First-principles data

At the DFT-r2SCAN level, the point defect Sn(V) in V2MoIr [#225] (sublattice concentration 1/16) shows a density of states within about 0.4 eV of the Fermi energy of 0.976 states/eV per atom.